{"compound": "marcasite-type CoSb2", "method": "r2SCAN", "partial DOS of Co 3d states at EF per eV and Co atom": 0.46, "partial DOS of Sb 5s states at EF per eV and Sb atom": 0.016, "partial DOS of Sb 5p states at EF per eV and Sb atom": 0.16}
{"compound": "Sc6GeC2S3", "space_group": "C2/m", "method": "r2SCAN", "incompressibility [GPa]": 109}
{"compound": "Na2CaFeO4", "space_group": "I-4", "method": "r2SCAN+U", "effective mass of electrons in the (001) plane [m0]": 4.4, "electron m* (∥ c) [m0]": 6.7}
{"compound": "MgRh3Ir2", "space_group": "C2/m", "method": "r2SCAN", "Vzz at the Mg nucleus [×10²¹ V/m²]": 1.15, "asymmetry parameter of the electric field gradient at Mg": 0.34, "magnitude of the Mg quadrupole coupling constant [MHz]": 5.52, "highest Mg NQR frequency [MHz]": 1.62}
{"compound": "Na2Ag2CaBr6", "space_group": "C2/m", "method": "r2SCAN+rVV10", "energy offset between the first and second valence bands [eV]": 0.01}
{"compound": "SrPd4SbAs2", "space_group": "P4/mmm", "method": "r2SCAN", "unscreened free-electron (Drude) plasma energy [eV]": 4.84, "smallest eigenvalue of the unscreened plasma frequency tensor [eV]": 4.41, "lowest-energy plasmon [eV]": 13.53, "plasmonic figure of merit −ε′/ε″ at 633 nm": 0.23, "solar absorptivity of the opaque material [%]": 43, "light transmittance τv of a 10 nm layer [%]": 40}
{"compound": "Y4SbSe3", "space_group": "I4/mmm", "method": "r2SCAN+rVV10", "Re εr at 633 nm wavelength": -0.57, "imaginary part of the dielectric function at 633 nm": 1.7}
{"compound": "LiGaSnF6", "space_group": "P312", "method": "r2SCAN", "shear modulus G [GPa]": 22.6, "E-modulus [GPa]": 60.8, "Poisson's ratio": 0.35, "density ρ [g/cm³]": 4.35, "bulk modulus of elasticity [GPa]": 65.7, "elastic anisotropy (universal index)": 1.9}